HoFeC₂ (Amm2), neutral Fe vacancy defect (Vac_Fe), Fe-rich regime
functional: DFT-r2SCAN
unrelaxed formation energy: 1.66 eV
change of net moment without 4f moments: 1.6 μB

Ba₂Mg₃F₁₀ (C2/m), neutral Ba vacancy defect (Vac_Ba), Wyckoff 4i, x = 0.11, y = 0, z = 0.72, barium-rich growth
functional: DFT-r2SCAN
unrelaxed formation energy: 15.74 eV

Mg₆GaO₈ (Fm3̄m), neutral Mg vacancy defect (Vac_Mg), Mg-rich regime
functional: DFT-r2SCAN
unrelaxed formation energy: 9.66 eV
change of net moment: -2 μB

Ni₂Rh₄Sn₂B (I4/mmm), neutral Rh vacancy defect (Vac_Rh), Rh-rich regime
functional: DFT-r2SCAN
unrelaxed formation energy: 1.51 eV
change of net moment: -0.9 μB

Al₂Ge₂O₇ (C2/c), neutral Al vacancy defect (Vac_Al), Al-rich regime
functional: DFT-r2SCAN
unrelaxed formation energy: 14.49 eV
change of net moment: 3 μB

Cu3Au-type CrPt₃, neutral Pt vacancy defect (Vac_Pt), Pt-rich regime
functional: DFT-r2SCAN
unrelaxed formation energy: 1.73 eV
change of net moment: 0.9 μB

eta-Ta₂N₃, neutral N vacancy defect (Vac_N), Wyckoff 4c, x = 0.28, y = 0.25, z = 0.2, nitrogen-rich
functional: DFT-r2SCAN
remark: Another defect let the crystal relax to a form that is 3 meV per atom lower, so the crystal may be unstable, though in a metal so small a gain may come from the sampling of k-points
unrelaxed formation energy: 2.28 eV
change of net moment: 0.0 μB

Cr₅Ge₃ (I4/mcm), neutral Ge vacancy defect (Vac_Ge), under Ge-rich growth conditions, 4a site at x = 0, y = 0, z = 0.25
functional: DFT-r2SCAN
unrelaxed formation energy: 0.05 eV
change of net moment: 0.0 μB